Computed values

We ran PET-MAD-S 1.6 (machine-learned potential) on monoclinic CdZn3Se2Te2 [No. 6] (ε_biax = -3.6% in the (010) plane, all other strains zero) (remark: without LO-TO splitting) and found that its top zone-centre optical mode is 237 1/cm.

When Mo5As2P3 [P-6m2] is calculated with PBEsol (remark: without LO-TO splitting), the top zone-centre optical mode is 432 1/cm.

We ran PET-OMat-S (machine-learned potential) on tetragonal Ag4RhNi [No. 97] (remark: without LO-TO splitting) and found that its top zone-centre optical mode is 305 1/cm.

We ran r2SCAN on NiAu2Ga [Pmmm] (remark: without LO-TO splitting) and found that its top zone-centre optical mode is 181 1/cm.